{"compound": "wurtzite AlN", "system": "V_Al-Be_Al complex, charge -1, spin 3/2, about Cs symmetry, nucleus: Al with 4 N at 1.87 to 1.91 Å, 1.87 Å from the atom with the most spin, mean of 2 alike", "method": "r2SCAN on HSE06 geometries", "remark": "a state with opposed spins is lower; the ground state is unsure; the isotropic part lacks core polarization", "isotropic component of the aluminum-27 hyperfine interaction [MHz]": -10.6, "²⁷Al dipolar hyperfine coupling b (A_∥ = a_iso + 2b) [MHz]": 0.25}